Computed values

C$_{16}$H$_{8}$Br$_{8}$GaS$_{4}$Se$_{8}$ (C2/c, no. 15), uniaxial [001] strain of +1%, laterally clamped; r2SCAN+D3(BJ); density of states within about 0.4 eV of the Fermi level 0.068 states/eV per atom
MnPb$_{2}$ (I4/mcm, no. 140), at the lattice parameters of MnSn$_{2}$; HSE06; density of states within about 0.4 eV of the Fermi level 0.443 states/eV per atom; spin polarisation near the Fermi level -32.37 %; largest spin moment on one atom 3.622 μB
MnGeSe$_{4}$ (P2/m, no. 10), AFM stacking of FM (001) layers; LDA; density of states within about 0.4 eV of the Fermi level 0.451 states/eV per atom; largest spin moment on one atom 2.605 μB
IrO2 (Pa-3); MS-PBEl; density of states within about 0.4 eV of the Fermi level 0.621 states/eV per atom
Ru2MoAl7Co (Cm); vdW-DF-C09; density of states within about 0.4 eV of the Fermi level 0.543 states/eV per atom; spin polarisation near the Fermi level -31.18 %; largest spin moment on one atom 1.102 μB
Mo$_{2}$IrNiSi$_{2}$ (F$\bar{4}$3m, no. 216), under 2 GPa; r2SCAN; density of states within about 0.4 eV of the Fermi level 0.906 states/eV per atom
CrAu$_{2}$Ni (I$\bar{4}$m2, no. 119); PBEsol; density of states within about 0.4 eV of the Fermi level 0.896 states/eV per atom; largest spin moment on one atom 3.145 μB
HfTiPt$_{9}$In (I4/mmm, no. 139); HSE06; density of states within about 0.4 eV of the Fermi level 0.315 states/eV per atom
NiAgB2F8 (P-3m1); PBEsol+SOC (remark: doubtful: the average over energy may be far from the value at the Fermi level itself, and can even change the other way); density of states within about 0.4 eV of the Fermi level 0.293 states/eV per atom
Pt$_{5}$Ni$_{2}$Ge$_{4}$ (P3m1, no. 156); PBEsol; density of states within about 0.4 eV of the Fermi level 0.397 states/eV per atom
NiAs-type IrSn (P63/mmc); r2SCAN; density of states within about 0.4 eV of the Fermi level 0.404 states/eV per atom
TiNb$_{3}$Se$_{8}$ (P$\bar{3}$m1, no. 164); HSE06+D3(BJ); density of states within about 0.4 eV of the Fermi level 0.376 states/eV per atom
Nb$_{4}$Ga$_{2}$BC (P312, no. 149); r2SCAN; density of states within about 0.4 eV of the Fermi level 0.358 states/eV per atom; energy relative to the P-31m order -0.327 meV/atom
Fe3Ir3Co8 (Cmmm), -1.5% uniaxial strain along [010]; r2SCAN; density of states within about 0.4 eV of the Fermi level 0.752 states/eV per atom; spin polarisation near the Fermi level -48.58 %; largest spin moment on one atom 3.124 μB
Ni$_{8}$As$_{2}$P (C2/m, no. 12), (001) plane strained biaxially by +1.6%; SOGGA; density of states within about 0.4 eV of the Fermi level 0.573 states/eV per atom
MnCo$_{4}$Te$_{6}$ (R$\bar{3}$, no. 148), (0001) plane strained biaxially by -2%; r2SCAN (remark: not the ground state); density of states within about 0.4 eV of the Fermi level 0.403 states/eV per atom; spin polarisation near the Fermi level 45.54 %; largest spin moment on one atom 4.061 μB
HfTiNi$_{2}$Cu$_{2}$In$_{2}$ (P$\bar{4}$m2, no. 115), ordering with P$\bar{4}$m2 symmetry, 67% of pairs unlike; PBEsol; density of states within about 0.4 eV of the Fermi level 0.808 states/eV per atom; energy relative to the P-4m2 order with 100% unlike pairs 172.1 meV/atom
CrPSiO (Pmc2$_{1}$, no. 26), parallel spins; optPBE-vdW; density of states within about 0.4 eV of the Fermi level 0.340 states/eV per atom; spin polarisation near the Fermi level -17.18 %; largest spin moment on one atom 3.864 μB
C10H10AgN2S8 (P-1, triclinic); r2SCAN; density of states within about 0.4 eV of the Fermi level 0.164 states/eV per atom
YIrAgAl$_{5}$ (C2/m, no. 12), uniaxial [010] strain of +2%, laterally clamped; r2SCAN+D3(BJ); density of states within about 0.4 eV of the Fermi level 0.312 states/eV per atom; energy relative to the unstrained cell 3.960 meV/atom; uniaxial stress, positive in tension 3.387 GPa
PdPt3Si4 (Cm); HSE06; density of states within about 0.4 eV of the Fermi level 0.202 states/eV per atom
CsRbCd$_{2}$SbAs (P1, no. 1); LDA; density of states within about 0.4 eV of the Fermi level 0.105 states/eV per atom
NbMoSiC$_{3}$ (P3m1, no. 156), ordering with P3m1 symmetry, 14% of pairs unlike; r2SCAN; density of states within about 0.4 eV of the Fermi level 0.340 states/eV per atom
MgAu2SiS2TeSe (Cc); WC; density of states within about 0.4 eV of the Fermi level 0.287 states/eV per atom